Calculated properties

1. amorphous phase of In-Ga-Zn-O with 1:3:2 cation stoichiometry, O atom (bonded to 2 Ga and 1 Zn; 3.66 Å from the defect) at an O vacancy (charge 0; the missing O was bonded to 1 In, 1 Ga and 2 Zn; nearest metals Ga at 1.5 Å, Zn at 1.5 Å, Zn at 2.3 Å, In at 2.7 Å and Ga at 3.4 Å): r2SCAN (remark: such values missed their lab check; a learned potential made the glass) quadrupole coupling C_Q of ¹⁷O 4.39 MHz, field-gradient asymmetry η 0.18
2. loss of one H atom from adsorbed C2H2 to the surface, forming CHC* and H*, on Si-terminated Mo3Si(110): harmonic transition-state theory on r²SCAN+rVV10//rev-vdW-DF2 (remark: the same calculation in rev-vdW-DF2 missed its lab check on barriers) log10 of the forward rate constant in s⁻¹ (200 °C) 5.0, log10 of the forward rate constant in s⁻¹ (300 °C) 6.4, log10 of the forward rate constant in s⁻¹ (400 °C) 7.4, log10 of the backward rate constant in s⁻¹ (300 °C, per site at unit coverages) 10.5, log10 of the reaction probability per collision from the gas (300 °C) 0.0
3. copper in Fm-3m, isolated [111] nanowire with a diameter of 1.27 nm, made, periodic cell of 69 atoms, current parallel to the wire at 300 K, weighted by atomic-sphere projections: r2SCAN share of the ballistic conductance (on the undercoordinated atoms) 58.0 %
4. nitrided SiO2 film on the polar 4H-SiC surfaces, C atom (bonded to 4 Si at 1.85 to 2.00 Å; 2.0 Å from the defect's centre; 1.3 Å into the 4H-SiC from the interface at the Si face (0001) of 4H-SiC) at a Si dangling bond (backed by three C) (charge -1; 0.5 Å into the 4H-SiC from the interface at the Si face (0001) of 4H-SiC) in a stack: HSE06 ΔSCF (remark: atoms' shifts narrowly missed their lab check; one small model of the interface) core-level C 1s binding-energy shift (relative to the same atom without the defect) -0.99 eV
5. O interstitial near the interfaces of HfO2 on SiO2 on Si(001), 6.5 Å into the Si from interface 1, the upper (001) face of Si against SiO2, bonded to 2 Si at charge 0: HSE06 (remark: one site in one model; shallow levels aren't counted) stable charge across the gap of Si 0.00 e
6. gaseous MoCl5(SMe2), name: pentachloro(dimethyl sulfide)molybdenum: ωB97M-V//ωB97X-D3(BJ) change in the anion's energy on relaxing from the neutral's geometry -0.30 eV
7. amorphous phase of In-Ga-Zn-O with 5:1:3 cation stoichiometry, In atom (neighbours O at 2.09, 2.22, 2.24, 2.30 and 2.45 Å; H at 1.79 Å; nearest metal In at 3.11 Å; 1.79 Å from the defect) at an O vacancy holding two H (charge 0; as two H on metals; the missing O was bonded to 3 In and 1 Zn; nearest metals In at 2.0 Å, In at 2.5 Å, Zn at 2.5 Å, In at 2.7 Å and In at 2.8 Å): HSE06 on r²SCAN geometries (remark: such values missed their lab check, which had only other elements; a learned potential made the glass; includes a lasting rearrangement of the glass) quadrupole coupling C_Q of ¹¹⁵In -399 MHz, field-gradient asymmetry η 0.29
8. migration of the O atom from a deeper site toward the Si-terminated (10-12) surface of TaSi2, 1.0 O atoms/nm², from the most stable subsurface site within 2.15 Å of the surface to the most stable surface site: BEEF-vdW on rescaled rev-vdW-DF2 geometries (remark: not checked against measurements; a lower route may have been missed) overall barrier (without zero-point energy) 0.76 eV
9. low-density a-InGaZnO4 (ρ = 4.75 g/cm³), In atom (bonded to 5 O at 2.07 to 2.22 Å), quenched sample no. 3, free of defects: HSE06 on r²SCAN geometries (remark: such values missed their lab check, which had only other elements; a learned potential made the glass) quadrupole coupling C_Q of ¹¹⁵In -221 MHz
10. bare Ru(0001) versus amorphous SiO2 with 4.1 OH per nm², initial uptake of bis(ethylcyclopentadienyl)ruthenium after the inhibitor benzotriazole (100 Pa; a layer with a one-molecule gap in each cell wherever it stays), precursor at 10 Pa: transition-state theory on rev-vdW-DF2//r²SCAN+rVV10 (no better than guessing on published processes) (remark: this method missed its lab check on sticking probabilities; first steps on ideal surfaces, not a film's selectivity; one patch of a glass that a learned potential made; the limits are for a further step that takes 1 s or no time; the slab has a lower form; this approach missed its lab check on selectivity; uptake on Ru(0001) may be too high; uptake on SiO2 may be too low) lower limit of log10 of the uptake rate on Ru(0001) over that on SiO2 (150 °C) 14.2, upper limit of log10 of the uptake rate on Ru(0001) over that on SiO2 (150 °C) 20.2
11. α-cristobalite SiO2(101) with 4.9 single silanols per nm², O atom (in C6H17N2OZr; bonded to H and Zr; accepting an H bond from O) of the adsorbed product of the step O-Zr(NEtMe)3* + H2O → O-Zr(NEtMe)2(OH)* + HNEtMe (earlier: Zr(NEtMe)4 binds at O-H and loses NEtMe as HNEtMe), coverage 0.61 per nm²: r²SCAN ΔSCF on r²SCAN+rVV10 geometries (remark: not checked against measurements; the product may have lower forms) core-level O 1s binding-energy shift (relative to O bonded to 2 H in gaseous H2O) -2.92 eV, initial-state part of the O 1s shift (relative to O bonded to 2 H in gaseous H2O) -0.15 eV, final-state (screening) part of the O 1s shift (relative to O bonded to 2 H in gaseous H2O) -2.77 eV
12. Ta3N5 in Cmcm, La on Ta's site, on the 8f site with 6 N neighbours at a mean 2.09 Å: r²SCAN with HSE06 band edges highest stable charge 4 e, lowest stable charge -2 e
13. AsH3 adsorbed on the hydroxylated α-Al2O3 (0001) surface (15.3 bridging OH nm⁻²), non-dissociative adsorption, θ = 0.73 nm⁻²: r²SCAN+rVV10 shortest nonbonded distance from adsorbate As to surface O 2.96 Å, largest change in As-H bond length on adsorption 0.009 Å
14. gas-phase reaction AsCl3 + HF → AsFCl2 + HCl: transition-state theory on ωB97M-V//PBE0-D3(BJ) (remark: not checked against measurements; the barrier from the reactants' complex may be much higher) log10 of the rate per molecule in s⁻¹ under 100 Pa of the co-reactant (200 °C) -8.0, log10 of the rate per molecule in s⁻¹ under 100 Pa of the co-reactant (300 °C) -6.0, log10 of the rate per molecule in s⁻¹ under 100 Pa of the co-reactant (400 °C) -4.6
15. P21/c monoclinic phase of Hf0.5Zr0.5O2 with In dopants on 6.25% of cation sites and Ta co-dopants on 6.25%, stress-free, Hf14Zr14In2Ta2O64 SQS supercell, one configuration: PBEsol mean static permittivity (at fixed strain) 19.9, lowest principal static permittivity (at fixed strain) 16.2, middle principal static permittivity (at fixed strain) 20.8, highest principal static permittivity (at fixed strain) 22.6
16. amorphous Ta2O5 with 4.7×10¹⁴ OH/cm², reaction [C2H3O2]* + MoO2Cl2 → Cl* + [C2H3O2]MoO2Cl* at a full inhibitor layer of acetic acid (bound by AcOH + OH* → C2H3O2* + H2O; 3.9 per nm²), less one molecule per cell,, 1.27 nm² surface unit cell: optB88-vdW//r²SCAN+rVV10 (remark: not checked against measurements; in the adsorbed product the ligand only bridges to the surface; one patch of a glass that a learned potential made; the slab has a lower form) reaction energy (from the separated reactants to the adsorbed products) -1.21 eV